Calculated properties

formula; symmetry; case; theory; remark; result
amorphous InGaZnO4 cooled from the melt at 270 K/ps; -; "Zn atom (bonded to 4 O; 2.93 Å from the defect) at an O vacancy with one H 4.6 Å away (charge +1; as H on metal; the missing O was bonded to 1 In and 3 Zn; the metals nearest to the vacant site are Zn at 1.9 Å, Zn at 2.3 Å, In at 2.6 Å, Zn at 2.9 Å and Ga at 3.2 Å)"; r2SCAN; "not checked against measurements; a learned potential made the glass; includes a lasting rearrangement of the glass; without the cell's charged background, about 0.2 eV higher per unit of positive charge; with the core hole its sign may differ"; "initial-state Zn 1s core-level binding energy shift relative to the Zn average in the defect-free film 0.34 eV; defect-induced initial-state shift in the Zn 1s binding energy of the same atom 0.00 eV"
NiHCl* + H* -> NiCl* + H2* on Ni (111); -; -; rev-vdW-DF2; this method missed its lab check; activation energy Ea (reference: reactants adsorbed separately) 1.06 eV
amorphous In-Ga oxide (In:Ga = 1:1); -; "O atom (bonded to 2 In and 1 Ga; 3.04 Å from the defect) at an O vacancy holding one H (charge -1; as H on metal; the missing O was bonded to 1 In and 3 Ga; nearest metals In at 1.5 Å, Ga at 1.7 Å, Ga at 2.1 Å, Ga at 2.7 Å and Ga at 3.0 Å)"; LAK on r2SCAN geometries; "such values missed their lab check; a learned potential made the glass; metals trap two of the electrons, and in HSE06 such forms are almost never as stable as charge +1; includes a lasting rearrangement of the glass"; ¹⁷O NMR quadrupolar coupling parameter C_Q 5.68 MHz
GaN (wurtzite), Ca content 25% and Nb content 12.5% of cation sites; -; cell relaxed to zero stress, single Ga30Ca12Nb6N48 SQS, all units switched together via the layered hexagonal phase; LDA; not checked against measurements; "energy barrier to polarisation reversal, ΔEb 182.9 meV per formula unit; energy of the polarization-reversed state with respect to the starting state, for a fixed dopant arrangement 10.8 meV per formula unit; Psp (half the switching charge along c) 118.6 μC cm⁻²"
B-ditantalum pentoxide; -; Pd substituting for Ta (PdTa); DD-RSH-CAM; "less sure for a partly filled d or f shell; a charge may not be stable; an unsure finite-size correction"; "(4-/5-) transition level above the valence band 5.42 eV; (4-/5-) transition level below the conduction band 0.23 eV"
NiSi; Pnma; randomly placed Cu atoms on Ni sites, 12.0 per 100 lattice sites, or 24% of the Ni sites; PBEsol; a cell changed shape, which a film might not allow; "root-mean-square displacement of atoms from their ideal lattice positions 0.06 Å; largest principal strain against the perfect crystal at equal volume, in any cell, uncertain by up to 2 points 3.4 %"
(110) surface of germanium with one F atop every top-layer Ge atom; -; "etch step H(g) → H (on the site's own Ge), with the surface's Ge-Ge parted (the first reaction of H• near the Ge-Ge back bond of (*Ge)(*GeF)GeF2; once the site has reacted with 1 F2), 1.36 nm² surface cell"; r2SCAN+rVV10; -; new Ge–H bond length in the product 1.52 Å
a-HfO2 with 6.7 F/nm²; -; ligand transfer F* + CCl4 → Cl* + CFCl3, which hands Cl to a top Hf atom (originally bonded to 5 F and 1 O), 1.19 nm² surface cell; r2SCAN+rVV10; "one patch of a glass that a learned potential made; the surface is metastable, as it has a lower form"; new Cl–Hf bond length in the product 2.35 Å
cubic boron nitride; -; B on the N site (BN), charge +3, spin 1/2, about C1 symmetry, nucleus: B with 3 N at 1.48 to 1.60 Å and 1 B at 1.67 Å, 1.67 Å from the atom with the most spin; DD-PBE0 on HSE06 geometries; "this charge is never the stable one; the sign means little, as η is near 1"; ¹¹B nuclear quadrupole coupling eQV_zz/h 1.73 MHz
disilicon dinitride oxide; Cmc21, orthorhombic; complex of O on the N site and N on the O site (ON–NO), charge -1, spin 1/2, about C1 symmetry, nucleus: O with 2 Si at 1.61 to 1.63 Å, 1.61 Å from the atom with the most spin; HSE06; this charge is never the stable one; site-projected net spin of p character (PAW sphere) 0.064 electrons
hydroxylated β-Ga2O3(010), with 5.8 terminal OH and 5.8 bridging OH per nm²; -; reaction O-H* + Ga(acac)3 → O-Ga(acac)2* + Hacac (first ligand exchange), 1.37 nm² cell; ωB97M-V//r2SCAN+rVV10; "r2SCAN+rVV10 missed its lab check on barriers; the path ends above the lowest product, and the step's own rise may be far lower"; overall energy barrier including desorption (largest rise from any state to a later one) 1.42 eV
pristine α-Al2O3(0001); -; top Al atom (originally bonded to 3 O) carrying 3 Cl and 2 THF (the surface has 3 H on its O atoms), 1.37 nm² surface cell; r2SCAN+rVV10; "a state may be metastable; crowded by its periodic images"; "Bader partial charge on the aluminum atom 2.54 e; total Bader charge of the ligands -2.52 e; outward displacement of the Al atom 2.44 Å; length of the shortest bond between Al and a surface atom 1.88 Å; remaining surface coordination of the Al atom, ligands excluded 1"
oxidative attack of Br2 on the Ga–Sb bond of the Ga(OH)2(H2O)–SbH2 cluster model of GaSb in water; -; 3 more waters included explicitly, 1 mol dm⁻³ etchant, oxidation proceeds stepwise; ωB97M-V/SMD//B3LYP-D4; "this method missed its lab check; a lower path may exist; a deeper minimum may come first, from which it would be higher; rough, as its top isn't a saddle; the metal has fewer neighbors than in many solids, so may react far more easily than its film; the metal may hold too few waters; ωB97M-V's barriers on metals are below measured ones"; "gas-phase electronic contribution to ΔG‡ at 25 °C -152.6 kJ mol⁻¹; implicit solvation term in ΔG‡ (25 °C) 99.0 kJ mol⁻¹; ΔZPE term of the free-energy barrier ΔG‡ at 25 °C 9.4 kJ mol⁻¹; thermal enthalpy term in the activation free energy at 25 °C -4.0 kJ mol⁻¹; activation entropy term −TΔS‡ at 25 °C 64.2 kJ mol⁻¹"
BaF2; Fm-3m; fluorite-type structure, in shear on (001) along [100], other stresses relaxed; r2SCAN; -; small-strain shear modulus 26.4 GPa
HfO2 (polar orthorhombic, No. 29) doped with Ba and Ta on 6.25% and 12.5% of the cation sites respectively; -; 0 GPa, Hf26Ta4Ba2O64 quasirandom supercell, single configuration; HSE06; not checked against measurements; "unit-cell dimension a 5.292 Å; b-axis length 5.077 Å; lattice parameter c 5.091 Å"
Si0.5Ge0.5(100)-(2×1), with one H on each dimer atom; -; reaction Si-H* + Sn(NMe2)4 → Si-Sn(NMe2)3* + HNMe2 (ligand exchange on a hydrogen-ended surface), 1.22 nm² cell; ωB97M-V//r2SCAN+rVV10; "not checked against measurements; one random arrangement of the alloy; the saddle may be that of another motion"; "energy barrier measured from the adsorbed state 0.76 eV; apparent barrier referenced to separated reactants -0.06 eV; backward barrier from the adsorbed products 0.69 eV"